Relaxed structures from a DFT study of a Si dangling bond (backed by three O) near the interface of SiO2 on Si0.5Ge0.5(001) strained to Si

They can include metastable forms and reference structures, such as a clean host or a free molecule. Learned potentials proposed many of the starting structures, and made any amorphous part.

A reaction's end (FGe44H7O69Si89), relaxed in r2SCAN:
210
Lattice="10.8886 0 0 0 10.8886 0 0.5626 0.159 30.5215" pbc="T T T"
O 2.896 8.168 0.134
O 8.406 2.683 0.265
Si 4.401 4.16 0.624
Si 1.713 7.099 0.582
Si 1.305 1.219 0.679
Si 3.984 9.307 0.653
Si 7.311 1.554 0.765
Si 7.5 7.343 0.784
Si 9.127 9.103 0.767
Si 9.469 3.797 0.858
Si 2.807 5.401 1.871
Ge 5.727 2.804 2.035
Si 8.322 5.496 2.014
Ge 0.148 8.235 1.958
Ge 5.632 8.21 1.988
Si 2.82 10.879 1.982
Si 8.28 10.826 2.135
Ge 0.12 2.618 2.174
Ge 4.223 1.391 3.348
Ge 4.206 6.751 3.33
Si 1.543 4.077 3.392
Ge 9.726 6.797 3.434
Si 1.502 9.556 3.423
Si 7.024 4.155 3.477
Si 6.887 9.556 3.506
Ge 9.629 1.266 3.569
Si 2.878 8.177 4.748
Si 2.899 2.766 4.789
Ge 5.564 5.424 4.845
Si 8.32 8.194 4.806
Si 8.326 2.763 4.862
Ge 0.18 5.391 4.851
Ge 0.158 10.806 4.931
Ge 5.529 10.903 4.875
Ge 1.558 1.383 6.226
Si 4.201 4.078 6.248
Ge 1.573 6.814 6.218
Ge 6.983 6.823 6.228
Si 4.157 9.511 6.224
Ge 6.966 1.394 6.253
Si 9.669 4.067 6.262
Si 9.624 9.486 6.281
Si 2.875 5.422 7.647
Si 8.307 5.407 7.626
Ge 0.156 8.166 7.65
Ge 5.583 8.213 7.636
Si 2.844 10.854 7.634
Si 8.296 10.866 7.648
Ge 0.167 2.742 7.668
Ge 5.591 2.77 7.668
Ge 4.185 1.355 9.024
Ge 9.654 6.765 9.039
Ge 9.64 1.349 9.07
Si 1.552 4.081 9.059
Si 6.99 4.096 9.067
Ge 4.211 6.809 9.064
Si 1.516 9.528 9.054
Si 6.954 9.548 9.057
Si 8.304 8.169 10.4
Si 2.892 2.744 10.452
Si 8.312 2.755 10.478
Ge 5.608 5.419 10.478
Ge 11.038 5.38 10.461
Si 2.861 8.208 10.457
Ge 11.028 10.842 10.483
Ge 5.557 10.889 10.454
Si 9.6 9.48 11.822
Ge 1.565 1.358 11.86
Ge 6.918 1.403 11.879
Si 4.226 4.072 11.873
Si 9.668 4.065 11.892
Ge 1.545 6.779 11.851
Ge 7.011 6.816 11.875
Si 4.175 9.57 11.864
Ge 10.962 8.114 13.214
Ge 5.59 8.244 13.209
Si 8.221 10.803 13.178
Ge 11.074 2.726 13.273
Si 2.913 5.412 13.261
Si 8.345 5.415 13.293
Si 2.868 10.888 13.328
Ge 5.566 2.795 13.378
Ge 9.605 1.244 14.507
Ge 4.272 6.848 14.632
Si 1.461 9.44 14.559
Si 1.596 4.075 14.663
Si 7.024 4.146 14.749
Si 6.919 9.538 14.679
Ge 4.176 1.396 14.828
Ge 9.647 6.777 14.768
Si 10.937 10.717 15.863
Si 8.379 2.656 15.971
Si 2.804 8.166 15.972
Ge 11.132 5.383 16.102
Ge 5.82 5.706 16.128
Si 8.272 8.234 16.089
Si 3.027 2.992 16.227
Ge 5.622 10.888 16.181
O 1.087 0.892 16.557
Si 10.084 3.603 17.255
Si 7.32 1.164 17.426
Si 4.237 4.598 17.368
Si 1.833 6.579 17.404
Si 3.981 9.603 17.359
Si 9.446 9.751 17.379
Si 0.809 1.992 17.716
O 2.303 2.645 17.718
Ge 6.952 7.176 17.781
O 3.072 5.632 17.917
O 8.417 10.926 17.921
H 3.066 10.554 18.052
H 9.653 3.991 18.61
O 6.816 2.006 18.731
O 5.02 3.971 18.651
O 1.119 7.207 18.726
O 10.003 8.958 18.707
Si 5.342 8.55 18.885
O 11.226 1.167 19.028
Si 6.329 3.398 19.399
O 7.552 4.473 19.439
O 9.605 6.41 19.479
Si 10.645 7.666 19.458
Si 8.022 6.025 19.666
O 5.951 9.835 19.732
O 4.745 7.523 20.026
Si 10.938 1.216 20.616
O 5.86 3.092 20.898
O 9.347 1.159 20.977
O 11.051 8.132 20.953
O 0.68 2.596 21.135
Si 5.659 10.39 21.232
O 4.665 0.769 21.296
O 7.757 6.33 21.255
O 0.724 10.77 21.257
O 3.267 2.944 21.514
Si 4.559 7.657 21.634
Si 4.726 2.324 21.749
O 1.614 4.959 21.84
O 7.059 10.875 21.849
Si 10.956 9.436 21.907
Si 1.787 3.341 22.037
O 3.03 7.278 21.992
Si 8.611 0.255 22.118
O 4.957 9.175 22.056
O 9.38 9.72 22.174
O 5.503 6.631 22.443
Si 7.003 6.091 22.677
Si 2.322 6.061 22.787
O 6.993 4.531 23.131
O 5.211 2.513 23.285
O 0.815 9.149 23.304
O 8.743 1.006 23.535
O 1.491 2.851 23.545
O 3.464 5.245 23.597
O 1.295 6.641 23.883
O 7.644 6.947 23.895
Si 6.203 3.496 24.11
H 1.961 3.24 24.289
Si 0.636 8.007 24.429
O 9.975 7.73 24.68
Si 8.107 1.224 24.997
O 7.204 2.568 24.973
Si 3.916 5.138 25.134
O 5.336 4.379 25.156
Si 8.562 7.205 25.199
O 7.224 10.801 25.406
O 2.74 4.24 25.805
O 4.044 6.602 25.8
O 1.306 8.466 25.81
O 9.344 1.461 26.012
O 8.747 5.81 26.02
O 7.962 8.357 26.176
O 5.448 8.854 26.218
F 2.674 10.604 26.228
Si 6.903 9.564 26.414
O 0.788 2.692 26.686
Si 4.548 7.682 26.899
Si 2.043 9.339 26.934
Si 10.177 2.242 27.148
Si 2.07 3.575 27.116
O 9.381 3.619 27.507
Si 9.004 5.202 27.5
O 3.245 8.425 27.536
O 3.194 2.647 27.807
O 5.366 4.162 27.92
O 6.968 10.193 27.91
O 5.407 6.848 28.004
O 0.983 9.86 28.029
O 1.674 4.774 28.116
O 10.234 6.04 28.18
O 5.441 1.464 28.293
O 7.643 5.409 28.345
O 10.357 1.175 28.364
H 3.056 0.486 28.537
Si 4.629 2.841 28.521
Si 6.053 5.479 28.594
Si 6.239 0.239 29.01
H 3.206 10.808 28.986
Si 0.623 5.55 29.06
Si 10.986 10.739 29.069
O 9.865 9.752 29.707
O 1.444 6.753 29.767
H 7.753 7.29 29.875
O 5.249 10.178 29.875
O 7.339 0.938 29.956
O 4.431 3.161 30.1
O 10.939 4.51 30.145
H 2.42 2.293 30.203
O 5.766 5.413 30.197
O 0.947 0.303 30.367

A reaction's end (FGe44H7O69Si89), relaxed in HSE06:
210
Lattice="10.8886 0 0 0 10.8886 0 0.5626 0.159 30.5215" pbc="T T T"
O 2.905 8.17 0.144
O 8.4 2.696 0.291
Si 4.413 4.205 0.632
Si 1.723 7.108 0.593
Si 1.304 1.182 0.664
Si 3.977 9.324 0.651
Si 7.315 1.56 0.781
Si 7.509 7.348 0.816
Si 9.127 9.114 0.788
Si 9.465 3.804 0.883
Si 2.818 5.425 1.889
Ge 5.719 2.811 2.036
Si 8.321 5.499 2.043
Ge 0.149 8.24 1.967
Ge 5.629 8.225 1.99
Si 2.807 10.868 1.995
Ge 0.136 2.608 2.161
Si 8.28 10.834 2.153
Ge 4.213 1.394 3.347
Ge 4.214 6.769 3.344
Si 1.551 4.077 3.387
Ge 9.731 6.804 3.448
Si 1.501 9.553 3.44
Si 7.018 4.155 3.488
Si 6.886 9.56 3.513
Ge 9.639 1.275 3.574
Si 2.899 2.77 4.792
Si 2.879 8.181 4.761
Si 8.319 8.201 4.811
Si 8.327 2.767 4.864
Ge 0.186 5.388 4.851
Ge 5.562 5.429 4.854
Ge 0.157 10.809 4.94
Ge 5.524 10.909 4.876
Ge 1.561 1.386 6.23
Ge 1.576 6.81 6.223
Ge 6.986 6.826 6.233
Si 4.157 9.518 6.23
Ge 6.968 1.394 6.254
Si 4.198 4.081 6.252
Si 9.67 4.07 6.262
Si 9.62 9.489 6.287
Si 8.31 5.408 7.627
Ge 0.155 8.165 7.648
Ge 5.582 8.217 7.637
Si 2.844 10.855 7.638
Ge 0.165 2.744 7.668
Ge 5.592 2.772 7.666
Si 2.876 5.42 7.653
Si 8.293 10.866 7.651
Ge 4.187 1.357 9.024
Ge 9.655 6.765 9.04
Ge 9.638 1.351 9.07
Si 1.552 4.08 9.06
Si 6.993 4.096 9.065
Ge 4.21 6.811 9.065
Si 1.516 9.527 9.051
Si 6.955 9.549 9.059
Si 2.892 2.745 10.449
Si 8.303 8.169 10.397
Si 8.309 2.756 10.477
Ge 5.61 5.419 10.474
Ge 11.039 5.381 10.46
Si 2.857 8.21 10.456
Ge 11.028 10.841 10.478
Ge 5.558 10.89 10.454
Si 9.599 9.478 11.818
Ge 1.567 1.355 11.854
Ge 6.918 1.402 11.881
Si 4.225 4.072 11.866
Si 9.665 4.066 11.887
Ge 1.545 6.779 11.852
Ge 7.011 6.815 11.872
Si 4.171 9.572 11.86
Ge 10.959 8.116 13.213
Ge 5.585 8.242 13.2
Si 8.223 10.797 13.173
Ge 11.073 2.725 13.262
Si 2.916 5.409 13.255
Si 8.344 5.413 13.287
Si 2.867 10.885 13.325
Ge 5.561 2.794 13.373
Ge 9.61 1.241 14.497
Si 1.596 4.071 14.649
Ge 4.27 6.846 14.628
Si 1.463 9.441 14.558
Si 7.022 4.145 14.738
Si 6.917 9.533 14.669
Ge 4.172 1.393 14.824
Ge 9.64 6.776 14.763
Si 10.934 10.713 15.859
Si 8.378 2.653 15.951
Si 2.804 8.163 15.97
Ge 11.132 5.378 16.082
Ge 5.819 5.703 16.119
Si 8.255 8.226 16.083
Si 3.016 2.989 16.218
Ge 5.622 10.883 16.17
O 1.074 0.873 16.58
Si 10.079 3.6 17.233
Si 7.323 1.163 17.407
Si 4.23 4.593 17.355
Si 1.829 6.572 17.392
Si 3.985 9.599 17.353
Si 9.434 9.742 17.36
Si 0.801 1.992 17.717
O 2.291 2.646 17.703
Ge 6.943 7.165 17.782
O 3.068 5.628 17.901
O 8.417 10.926 17.896
H 3.073 10.551 18.044
O 5.022 3.969 18.632
H 9.634 4.005 18.577
O 6.818 2.013 18.703
O 1.103 7.194 18.708
O 9.995 8.943 18.68
Si 5.332 8.541 18.886
O 11.226 1.199 19.047
Si 6.324 3.393 19.384
O 7.544 4.468 19.444
Si 10.639 7.662 19.444
O 9.597 6.41 19.484
Si 8.019 6.017 19.671
O 5.948 9.816 19.736
O 4.72 7.524 20.024
Si 10.935 1.217 20.63
O 5.844 3.069 20.875
O 11.054 8.143 20.929
O 9.346 1.151 20.986
O 0.671 2.585 21.178
Si 5.662 10.368 21.235
O 4.669 0.746 21.299
O 7.756 6.32 21.259
O 0.725 10.768 21.257
O 3.263 2.908 21.522
Si 4.551 7.647 21.633
Si 4.726 2.3 21.739
O 1.634 4.939 21.843
O 7.064 10.85 21.847
Si 10.96 9.431 21.9
O 3.025 7.268 22
Si 8.613 0.239 22.118
Si 1.794 3.326 22.054
O 4.957 9.159 22.06
O 9.385 9.711 22.166
O 5.498 6.619 22.427
Si 6.996 6.084 22.675
Si 2.31 6.056 22.791
O 6.979 4.524 23.126
O 5.221 2.492 23.269
O 0.814 9.139 23.297
O 8.741 0.984 23.537
O 1.518 2.852 23.571
O 3.445 5.261 23.626
O 1.246 6.626 23.85
O 7.622 6.93 23.903
Si 6.2 3.481 24.097
H 1.968 3.282 24.301
Si 0.615 7.995 24.421
O 9.944 7.751 24.647
Si 8.117 1.227 24.996
O 7.21 2.565 24.957
O 5.318 4.342 25.147
Si 3.926 5.145 25.148
Si 8.549 7.215 25.195
O 7.232 10.816 25.427
O 2.744 4.265 25.841
O 4.098 6.597 25.813
O 1.286 8.403 25.807
O 9.362 1.484 25.994
O 8.764 5.832 26.025
O 7.941 8.364 26.17
O 5.436 8.884 26.226
H 2.545 10.504 26.162
Si 6.895 9.578 26.424
O 0.817 2.675 26.722
Si 4.543 7.706 26.909
Si 2.017 9.354 26.9
Si 2.079 3.585 27.136
Si 10.184 2.24 27.152
O 9.401 3.627 27.495
Si 9.024 5.212 27.496
O 3.219 8.415 27.508
O 3.243 2.635 27.788
O 5.373 4.223 27.917
O 6.947 10.214 27.918
O 5.424 6.894 28.019
O 0.89 9.802 27.985
H 3.055 1.077 28.102
O 1.696 4.735 28.18
O 10.269 6.029 28.169
O 5.496 1.534 28.327
O 7.662 5.429 28.34
O 10.349 1.161 28.353
F 3.087 0.221 28.502
Si 4.679 2.903 28.536
Si 6.076 5.53 28.602
Si 6.244 0.262 29.03
Si 0.632 5.548 29.085
Si 10.971 10.71 29.052
O 9.845 9.756 29.73
O 1.46 6.742 29.787
H 7.786 7.281 29.905
O 5.252 10.224 29.903
O 7.359 0.936 29.974
O 4.408 3.237 30.091
H 2.463 2.253 30.212
O 10.915 4.536 30.169
O 5.794 5.44 30.202
O 0.939 0.289 30.341

A reaction's end (FGe44H7O69Si89), relaxed in HSE06:
210
Lattice="10.8886 0 0 0 10.8886 0 0.5626 0.159 30.5215" pbc="T T T"
O 2.87 8.145 0.157
O 8.377 2.658 0.275
Si 4.405 4.151 0.644
Si 1.7 7.071 0.605
Si 3.94 9.305 0.644
Si 1.328 1.212 0.715
Si 7.283 1.531 0.777
Si 7.512 7.338 0.787
Si 9.144 9.098 0.769
Si 9.448 3.77 0.857
Si 2.811 5.392 1.887
Si 8.317 5.482 2.017
Ge 0.143 8.219 1.978
Ge 5.627 8.216 1.959
Si 2.808 10.853 2.021
Ge 5.718 2.789 2.059
Si 8.278 10.813 2.134
Ge 0.115 2.615 2.179
Ge 4.21 6.758 3.324
Ge 4.215 1.376 3.368
Si 1.541 4.071 3.401
Ge 9.716 6.782 3.442
Si 1.492 9.536 3.449
Si 7.021 4.148 3.485
Si 6.881 9.544 3.497
Ge 9.624 1.256 3.57
Si 2.891 2.757 4.797
Ge 5.559 5.425 4.843
Si 2.88 8.166 4.757
Si 8.309 8.185 4.802
Si 8.324 2.757 4.863
Ge 0.178 5.383 4.858
Ge 0.147 10.798 4.94
Ge 5.532 10.89 4.879
Ge 1.552 1.375 6.232
Si 4.194 4.076 6.245
Ge 1.573 6.804 6.223
Ge 6.978 6.817 6.231
Si 4.156 9.504 6.228
Ge 6.966 1.386 6.254
Si 9.666 4.059 6.263
Si 9.61 9.476 6.281
Si 2.873 5.413 7.65
Si 8.305 5.4 7.623
Ge 0.151 8.161 7.644
Ge 5.579 8.208 7.638
Si 2.842 10.846 7.633
Si 8.291 10.858 7.649
Ge 0.161 2.736 7.67
Ge 5.588 2.767 7.66
Ge 4.183 1.353 9.018
Ge 9.651 6.761 9.035
Si 1.512 9.522 9.048
Ge 9.634 1.344 9.069
Si 1.55 4.075 9.058
Si 6.988 4.09 9.061
Ge 4.206 6.804 9.064
Si 6.951 9.544 9.057
Si 2.889 2.741 10.446
Si 8.302 8.166 10.394
Ge 5.556 10.889 10.45
Si 8.305 2.752 10.472
Ge 5.608 5.414 10.472
Ge 11.037 5.38 10.455
Si 2.854 8.207 10.451
Ge 11.026 10.837 10.476
Ge 1.542 6.779 11.848
Si 9.596 9.478 11.815
Ge 1.564 1.353 11.852
Ge 6.915 1.402 11.879
Si 4.223 4.068 11.864
Si 9.662 4.065 11.88
Ge 7.009 6.814 11.868
Si 4.167 9.572 11.853
Si 2.915 5.41 13.248
Ge 10.959 8.118 13.21
Ge 5.584 8.246 13.192
Si 8.222 10.799 13.171
Ge 11.069 2.726 13.255
Si 8.343 5.413 13.281
Si 2.867 10.885 13.32
Ge 5.559 2.793 13.373
Ge 9.608 1.246 14.496
Si 1.593 4.074 14.638
Ge 4.269 6.851 14.618
Si 1.462 9.446 14.555
Si 7.02 4.149 14.734
Si 6.91 9.539 14.665
Ge 4.17 1.391 14.823
Ge 9.638 6.779 14.754
Si 8.372 2.657 15.95
Si 10.935 10.72 15.857
Si 2.806 8.167 15.963
Ge 11.132 5.383 16.071
Ge 5.821 5.714 16.111
Si 8.254 8.232 16.07
Si 3.014 2.995 16.206
Ge 5.617 10.882 16.177
O 1.074 0.871 16.592
Si 10.078 3.608 17.221
Si 4.232 4.598 17.338
Si 9.431 9.748 17.348
Si 7.319 1.167 17.411
Si 1.833 6.573 17.379
Si 3.982 9.592 17.362
Si 0.8 2.006 17.712
O 2.291 2.658 17.692
Ge 6.947 7.178 17.775
O 3.072 5.631 17.891
O 8.417 10.93 17.893
H 3.067 10.545 18.048
O 5.028 3.966 18.608
H 9.645 4.014 18.568
O 6.821 2.015 18.713
O 1.11 7.198 18.694
O 9.998 8.946 18.661
Si 5.348 8.552 18.896
O 11.217 1.241 19.054
Si 6.33 3.408 19.371
O 7.555 4.479 19.41
Si 10.645 7.668 19.425
O 9.605 6.415 19.469
Si 8.026 6.025 19.655
O 5.95 9.851 19.722
O 4.786 7.533 20.06
Si 10.938 1.264 20.639
O 5.849 3.131 20.87
O 11.063 8.159 20.906
O 9.352 1.212 21.013
O 0.689 2.63 21.179
O 7.763 6.317 21.242
Si 5.659 10.428 21.21
O 0.71 10.797 21.244
O 4.671 0.811 21.251
O 3.27 2.981 21.537
Si 4.731 2.356 21.731
Si 4.601 7.692 21.664
O 7.055 10.92 21.825
O 1.62 4.994 21.914
Si 10.937 9.452 21.863
O 3.08 7.286 22.022
O 4.953 9.23 22.05
Si 8.608 0.266 22.108
Si 1.796 3.373 22.078
O 9.356 9.721 22.096
O 5.572 6.723 22.505
Si 7.057 6.123 22.692
Si 2.36 6.094 22.839
O 7 4.569 23.156
O 5.245 2.528 23.256
O 0.764 9.165 23.269
H 3.258 10.852 23.535
O 8.752 0.937 23.561
O 1.511 2.866 23.579
O 3.495 5.261 23.634
H 2.849 0.483 23.877
O 1.369 6.718 23.943
O 7.79 6.961 23.869
Si 6.224 3.499 24.102
H 1.959 3.271 24.327
Si 0.692 8.087 24.458
O 10.07 7.759 24.841
O 7.232 2.561 24.94
Si 8.108 1.205 25.007
O 5.347 4.338 25.173
Si 3.938 5.109 25.168
Si 8.62 7.224 25.232
O 7.203 10.809 25.445
O 1.432 8.685 25.747
O 2.757 4.208 25.824
O 4.072 6.557 25.852
O 9.34 1.447 26.023
O 8.748 5.822 26.045
O 7.963 8.371 26.176
O 5.452 8.82 26.226
Si 6.889 9.558 26.433
F 2.892 10.694 26.469
O 0.785 2.679 26.677
Si 4.569 7.653 26.931
Si 2.148 9.405 26.982
Si 10.181 2.229 27.148
Si 2.059 3.56 27.129
O 9.39 3.608 27.5
Si 9 5.187 27.512
O 3.265 8.384 27.565
O 3.155 2.638 27.861
O 5.332 4.161 27.94
O 6.915 10.174 27.937
O 5.434 6.839 28.04
O 1.64 4.768 28.103
O 1.075 9.894 28.073
O 10.214 6.029 28.21
O 5.41 1.468 28.291
O 10.373 1.162 28.361
O 7.636 5.361 28.354
Si 4.601 2.838 28.542
Si 6.053 5.456 28.616
Si 6.173 0.233 29.018
Si 0.604 5.524 29.075
Si 11.026 10.748 29.081
O 9.915 9.748 29.715
O 1.43 6.708 29.802
O 5.112 10.217 29.844
H 7.782 7.263 29.879
O 7.265 0.901 29.996
O 4.436 3.156 30.122
O 10.919 4.471 30.143
O 5.779 5.391 30.219
H 2.498 2.263 30.255
O 0.98 0.321 30.372
